Crystal; Symmetry; Case; Functional; Remark; Result
LaPd2Ge2; I4/mmm; neutral Pd vacancy, 25-atom cell; r²SCAN+D3(BJ); -; electronic density of states near the Fermi level (within about 0.4 eV) 0.541 states/eV per atom
AlFe2Mo; I4/mmm; -; PBEsol; -; "electronic density of states near the Fermi level (within about 0.4 eV) 0.702 states/eV per atom; max. atomic spin moment m_s 0.975 μ_B"
Sn5Na; P-421m; Al atom occupying a Sn lattice site (Al_Sn) (9-fold site), 1-in-20 replacement; PBEsol; -; electronic density of states near the Fermi level (within about 0.4 eV) 0.217 states/eV per atom
Ta2W2Ge3Si5; Pm; neutral Ta vacancy (next to 3 Ge and 7 Si), 24-atom cell; r²SCAN; -; electronic density of states near the Fermi level (within about 0.4 eV) 0.299 states/eV per atom
HfTaNb2N4; P3m1; -; r²SCAN+rVV10; -; electronic density of states near the Fermi level (within about 0.4 eV) 0.228 states/eV per atom
Pt8GeSi3; Pm; -; PBEsol; -; electronic density of states near the Fermi level (within about 0.4 eV) 0.185 states/eV per atom
Ni2CoFeB4; Pm; neutral Fe-on-Ni antisite (Fe_Ni) (site 2 of 2), supercell of 32 atoms; LDA; doubtful: the average over energy may be far from the value at the Fermi level itself, and can even change the other way; electronic density of states near the Fermi level (within about 0.4 eV) 0.390 states/eV per atom
ScGeSbTe4; R3m; Hg substituting for Sb, 1 in 4; r²SCAN+rVV10; -; electronic density of states near the Fermi level (within about 0.4 eV) 0.132 states/eV per atom